HSE06 hybrid DFT run on rutile titania (P42/mnm, No. 136), Ga-for-Ti substitution (Ga_Ti), charge 0, spin 1/2, about C1 symmetry, nucleus: Ti with 6 O at 1.84 to 2.14 Å, 2.14 Å from the atom with the most spin finished: isotropic HFCC of titanium-47 = 2.82 MHz, axial component of the ⁴⁷Ti hyperfine tensor, (A∥ − a_iso)/2 = -0.17 MHz, e²qQ/h of ⁴⁷Ti = -15.9 MHz, asymmetry of the EFG tensor = 0.34, spin-up minus spin-down electron count in the atom's Voronoi cell = -0.020 electrons, s-orbital spin population in the atom's PAW sphere = -0.001 electrons